Simulation summary

the aqueous cleavage of the Ge-O bond of Ge(GeH3)(OH)2-OGeH3 (a cluster model of germanium's native oxide) by H3PO4 (3 further explicit waters, etchant at 1 mol/L, associative path) was studied in PBE0-D3(BJ)/SMD//B3LYP-D4 (remark: this method missed its lab check; no saddle was found, so a constrained structure stands in for it), where its ΔG(isolated reactants → transition state 2) for cleavage of the Ge–O bond at 25 °C equals 26.5 kJ/mol.

the Si-O bond cleavage of Si(OH)2F-OH by aqueous HF together with HCl (associative mechanism, 3 additional explicit waters, preformed etchant complex at 1 mol/L) was studied in DLPNO-CCSD(T)/CBS//B3LYP-D4 plus ωB97M-V/SMD solvation (remark: this method missed its lab check; in ωB97M-V/SMD it lies below a neighboring minimum, so is no barrier from that side), where its relative Gibbs energy of TS2 (hydrogen transfer, 25 °C, separated reactants as zero) equals 22.2 kJ/mol.

Within PBE0-D3(BJ)/SMD//B3LYP-D4, the reaction of HF2⁻(aq) with the low-k SiOCH model cluster Si(CH3)F2-OSiH3 that cleaves the Si–O bond (3 extra explicit H2O, [etchant] = 1 M, associative pathway) (remark: this method missed its lab check; the vibrations don't confirm a saddle) is found to have a relative Gibbs energy of TS2 (hydrogen transfer, 25 °C, separated reactants as zero) of 46.3 kJ/mol and a ΔG(TS3, Si–O cleavage) vs. separated reactants at 25 °C of 57.4 kJ/mol.

Within LC-ωPBE-D3(BJ)/SMD//B3LYP-D4, the aqueous oxidation of the Si-Si bond of Si(OH)3-Si(SiH3)2GeH3 (a cluster model of SiGe) by peracetic acid (3 further explicit waters, etchant at 1 mol/L, multistep oxidation) (remark: this method missed its lab check; in ωB97M-V/SMD it lies below a neighboring minimum, so is no barrier from that side) is found to have a relative Gibbs energy of TS2 (hydrogen transfer, 25 °C, separated reactants as zero) of 52.4 kJ/mol.